{"formula": "monoclinic GeSi2N4", "sg": "Cc, no. 9", "case": "-2.4% [010] uniaxial strain, lateral dimensions fixed", "xc": "PBE", "remark": "doubtful", "strain energy [meV atom⁻¹]": 8.554}
{"formula": "W2SSe3", "case": "isolated sheet, uniaxially strained in-plane by +3%, normal to a shortest lattice vector, remaining dimensions unchanged", "xc": "r2SCAN", "strain energy [meV atom⁻¹]": 10.81, "in-plane uniaxial stress (+ tensile, − compressive) [N/m]": 3.666}
{"formula": "monoclinic gallium aluminum indium oxide GaAl2InO6", "sg": "Cm, no. 8", "case": "under biaxial strain of +2% in the (001) plane", "xc": "MACE-MPA-0 (machine-learned potential)", "strain energy [meV atom⁻¹]": 6.337, "avg. in-plane stress (+ = tension) [GPa]": 4.692}
{"formula": "rhombohedral bismuth ruthenium iron oxide Bi2RuFeO6", "sg": "R3, no. 146", "case": "+3% equibiaxial strain in (0001), other strain components zero", "xc": "PET-OMat-S (machine-learned potential)", "strain energy [meV atom⁻¹]": 20.93, "avg. in-plane stress (+ = tension) [GPa]": 7.753}
{"formula": "lead tin chloride PbSnCl4", "case": "isolated sheet, +4% uniaxial strain along the shortest lattice vector", "xc": "PBE", "strain energy [meV atom⁻¹]": 4.033, "in-plane uniaxial stress (+ tensile, − compressive) [N/m]": 0.627}
{"formula": "alpha-SnO", "sg": "P4/nmm", "case": "+3% biaxial strain in the (001) plane, other dimensions held", "xc": "LDA", "strain energy [meV atom⁻¹]": 17.13, "avg. in-plane stress (+ = tension) [GPa]": 5.234}
{"formula": "trigonal intermetallic AgAuCuSn", "sg": "P3m1, no. 156", "case": "under biaxial strain of -3% in the (0001) plane", "xc": "PBEsol", "remark": "doubtful", "strain energy [meV atom⁻¹]": 12.77}
{"formula": "α-Ge3N4", "case": "under biaxial strain of +1.5% in the (0001) plane", "xc": "PET-MAD-S 1.6 (machine-learned potential)", "strain energy [meV atom⁻¹]": 6.225, "avg. in-plane stress (+ = tension) [GPa]": 5.301}
{"formula": "orthorhombic calcium cadmium oxide Ca3CdO4", "sg": "Cmmm, no. 65", "case": "uniaxial strain ∥ [100]: -0.5%", "xc": "PBEsol", "strain energy [meV atom⁻¹]": 0.219, "uniaxial stress (tension positive) [GPa]": -0.866}
{"formula": "trigonal gallium aluminum nitride GaAl2N3", "sg": "P3m1, no. 156", "case": "+1% equibiaxial strain in (0001), other strain components zero", "xc": "PET-OMAD-S (machine-learned potential)", "strain energy [meV atom⁻¹]": 3.183, "avg. in-plane stress (+ = tension) [GPa]": 4.643}
{"formula": "monoclinic indium aluminum nitride In3AlN4", "sg": "Pc, no. 7", "case": "under biaxial strain of +1% in the (001) plane", "xc": "PBEsol", "strain energy [meV atom⁻¹]": 2.096, "avg. in-plane stress (+ = tension) [GPa]": 2.609}
{"formula": "4H-Ge", "sg": "P63/mmc, no. 194", "case": "under biaxial strain of -4.5% in the (0001) plane", "xc": "GFN1-xTB (tight binding)", "strain energy [meV atom⁻¹]": 48.02, "avg. in-plane stress (+ = tension) [GPa]": -7.423}